Computed values

Formula; Symmetry; Theory; Remark; Result; experimental value
MAX-phase AlTi2N; -; r²SCAN0; -; volume 12.8 Å³ per atom; -
scheelite-type barium molybdate(VI); I4_1/a, No. 88; r²SCAN+rVV10; the highest of several in any direction; νLO(Γ) 916 cm⁻¹; -
magnesium dibromide; P-3m1, No. 164; RPBE; -; ΔEf -1.48 eV atom⁻¹; formation enthalpy -123.7 kcal/mol (CdI2 type, 298 K)
BaNaP3O9; P2_12_12_1, No. 19; SCAN; -; ΔEf -2.66 eV atom⁻¹; -